Computed values

crystal & space group & case & method & remark & result \\
\hline
Y$_{2}$ZnIn & Fm-3m & - & TM & - & DOS within ~0.2 eV of E$_{F}$ 0.690 states/eV per atom; average Fermi velocity 3.403 10⁵ m/s \\
Ti5Ir6Zn & C2/m & neutral Zn-on-Ti antisite (site 3 of 3), 24-atom cell, from the pure elements & optPBE-vdW & doubtful: it includes the strain energy of another functional's geometry & defect formation enthalpy ΔH$_{f}$ 0.4 eV \\
CrFeSb$_{4}$ (110) & P2/m & thickness t = 5.5 Å & PBEsol+SOC & - & DOS within ~0.2 eV of E$_{F}$ 0.714 states/eV per atom; maximum atom-resolved spin moment 2.085 μB; largest orbital moment magnitude on any atom 0.093 μB \\
InAlS$_{2}$ & P-1 & - & WC & doubtful: the gap is so narrow that the bands may be inverted & directional harmonic mean hole mass ⟨1/m$_{h}$*⟩⁻¹ 0.470 m_e \\
Y$_{3}$C & Immm & calcium at the yttrium position (site 1 of 2), 1/27 substitution & optB88-vdW & doubtful: it includes the strain energy of another functional's geometry & ΔE$_{sub}$ 0.5 eV \\
CrIr$_{2}$Zn (110) & P4/mmm & thickness t = 7.7 Å & DFT-PBEsol & - & average distance from each atom to its closest neighbor 2.491 Å; z$_{max}$ − z$_{min}$ of the slab's atomic positions 6.210 Å; shortest interatomic distance d$_{min}$ 2.379 Å \\
TaO$_{2}$I & Cmcm & freestanding sheet, 1L nanosheet & r2SCAN+D3(BJ) & - & cleavage energy 0.3 J/m^2 \\
FePt$_{4}$Ni$_{3}$ (100) & I4/mmm & thickness t = 5.7 Å & DFT-HSE06 & doubtful: it includes the strain energy of another functional's geometry & specific surface energy 2.0 J/m^2 \\
Ru$_{3}$Sn$_{2}$S$_{2}$ & R-3m & neutral hydrogen interstitial, simulation box of 28 atoms & DFT-r2SCAN & - & DOS within ~0.4 eV of E$_{F}$ 0.739 states/eV per atom \\
Ca$_{12}$SnSi$_{3}$O$_{4}$ & Im-3m & - & MACE-MPA-0 (machine-learned potential) & - & θ$_{D}$ from the mean sound velocity 431.5 K \\
TaMoRh$_{3}$Co$_{3}$ & P-6m2 & neutral antisite cobalt on the rhodium sublattice, simulation box of 24 atoms & DFT-PBEsol & - & DOS within ~0.4 eV of E$_{F}$ 0.888 states/eV per atom; DOS spin polarization near E$_{F}$ -2.03 %; maximum atom-resolved spin moment 0.349 μB \\
laitakarite (Bi$_{4}$Se$_{2}$S) & - & neutral boron interstitial, simulation box of 28 atoms & r2SCAN+D3(BJ) & - & maximum displacement of a host atom from its unrelaxed position 0.831 Å \\
γ-Nb4N3 & I4/mmm & Ca substituting for Nb (5-fold site), 1 in 20 & DFT-PBEsol & - & DOS within ~0.4 eV of E$_{F}$ 0.419 states/eV per atom \\
calcium peroxide (001) & Immm & thickness t = 11.4 Å & DFT (LDA) & doubtful: it includes the strain energy of another functional's geometry & specific surface energy 0.9 J/m^2 \\
Ba$_{6}$PtAu$_{2}$P & R3 & - & DFT-r2SCAN & - & DOS within ~0.4 eV of E$_{F}$ 0.738 states/eV per atom \\
Ti$_{3}$Pd$_{4}$Al & Pmma & neutral antisite titanium on the aluminum sublattice, simulation box of 32 atoms & r2SCAN+rVV10 & - & DOS within ~0.4 eV of E$_{F}$ 0.789 states/eV per atom; DOS spin polarization near E$_{F}$ 22.66 %; net magnetic moment of the simulation cell (spin only) 11.17 μB; maximum atom-resolved spin moment 1.000 μB \\
platinum dibismuthide & P-3m1 & neutral platinum-site vacancy, simulation box of 27 atoms & DFT-r2SCAN & - & DOS within ~0.4 eV of E$_{F}$ 0.554 states/eV per atom \\
BaLa$_{2}$Cu & P-3m1 & - & DFT-r2SCAN & - & V/N 39 A^3/atom \\
TaCu3 & P4/mmm & Ag substituting for Cu (13-fold site), 1 in 24 & DFT-r2SCAN & - & cell parameter a 2.838 Å; unit cell dimension c 6.608 Å; mean dopant–neighbour distance over the 13 closest atoms 2.741 Å; relative change in volume per atom 1.414 % \\
Ga$_{5}$Al$_{3}$N$_{7}$P & P3m1 & germanium at the gallium position (site 3 of 5), 1/15 substitution & DFT-r2SCAN & - & calculated occupied-unoccupied gap 0.000 eV \\
rock-salt ScSe & Fm-3m & Pd substituting for Sc, 1 in 16 & AM05 & doubtful: it includes the strain energy of another functional's geometry & ΔE$_{sub}$ 1.4 eV \\
Ti2Si3C5 & I-4m2 & Ta substituting for Ti, 1 in 10 & r2SCAN+D3(BJ) & - & calculated occupied-unoccupied gap 0.000 eV \\
LaCu7O12 & Im-3 & neutral O vacancy, 40-atom cell & HSE03 & - & DOS within ~0.4 eV of E$_{F}$ 0.272 states/eV per atom \\
V$_{4}$Ru$_{4}$Ni$_{5}$ (101) & I4/m & thickness t = 10.4 Å & DFT-PBEsol & - & DOS within ~0.2 eV of E$_{F}$ 0.915 states/eV per atom \\
Nb14VPt & P4/mmm & Mo substituting for Nb (site 1 of 5), 1 in 28 & DFT-HSE06 & - & ΔE$_{sub}$ -0.3 eV \\
ZrNb$_{3}$C$_{4}$ & R-3m & silicon at the carbon position (next to 3 Nb and 3 Zr), 1/16 substitution & DFT-r2SCAN & - & DOS within ~0.4 eV of E$_{F}$ 0.324 states/eV per atom \\
MnRuCoSn & F-43m & neutral Co-on-Ru antisite, 32-atom cell, from the pure elements & DFT (LDA) & doubtful: it includes the strain energy of another functional's geometry & defect formation enthalpy ΔH$_{f}$ -0.2 eV \\
VO & - & (11-20) film, about 9 Å thick, with Se for the outermost O & DFT-PBEsol & - & workfunction 4.2 eV \\
CaAl2Te4 & P4/nbm & (100) surface, 8.0 Å film & DFT-HSE06 & - & valence band maximum below the vacuum level 6.3 eV \\
Ba$_{8}$RhAu$_{4}$ & R-3m & neutral antisite rhodium on the gold sublattice (site 1 of 2), 26-atom supercell, elemental reference states & PET-OMAD-S (machine-learned potential) & - & defect formation enthalpy ΔH$_{f}$ 1.6 eV \\
Mg$_{3}$Pd$_{2}$Ag$_{3}$ & P-62m & - & DFT-HSE06 & doubtful: it includes the strain energy of another functional's geometry & ΔE$_{f}$ -0.4 eV atom⁻¹ \\
Y$_{3}$Ag$_{3}$Ga$_{8}$ & C2/m & scandium at the yttrium position (17-fold site), 1/6 substitution & DFT-HSE06 & - & DOS within ~0.4 eV of E$_{F}$ 0.234 states/eV per atom \\